- β-Si3N4(0001) with 6.0 NH2/nm² and 6.0 NH/nm², band of the symmetric N-H stretch of weakly hydrogen-bonded NH2 bonded to Si (2 modes per cell) at the reacting site before the step N-H* + SiMe3Cl → N-SiMe2Cl* + CH4, lateral cell size 1.5 nm²: DFT (PBEsol) (remark: not checked against measurements; rough, from few k-points) absolute IR intensity A per cell (E ∥ surface, both directions summed) 500 km/mol